According to PBEsol, Rh self-diffusion in bulk fcc Rh (remark: the same calculation in r2SCAN missed its lab check) has a migration barrier of the Rh vacancy of 2.03 eV and a migration barrier of the Rh self-interstitial of 0.18 eV.
According to PBEsol, Rh self-diffusion along the coincidence interface of Rh(111) with N-terminated TiN(111) (16:13 lattice match, 13.9° rotation, strains of -0.4% and -0.4% in TiN) (remark: the same calculation in r2SCAN missed its lab check; an idealized interface) has a migration barrier of the Rh vacancy (along [-101]) of 1.76 eV, a migration barrier of the Rh vacancy (along [1-21]) of 1.76 eV, a migration barrier of the Rh self-interstitial (along [-101]) of 1.71 eV and a migration barrier of the Rh self-interstitial (along [1-21]) of 1.71 eV.
According to r2SCAN, Rh self-diffusion along the coincidence interface of Rh(111) with Ti(0001) (commensurate 16:13 supercell, rotated 13.9°, with Ti strained 1.6%/1.6%) (remark: this method missed its lab check; an idealized interface; metastable, as the host can rebuild around the defect; a lower path may exist) has a migration barrier of the Rh vacancy (along [-101]) of 1.72 eV and a migration barrier of the Rh vacancy (along [1-21]) of 1.72 eV.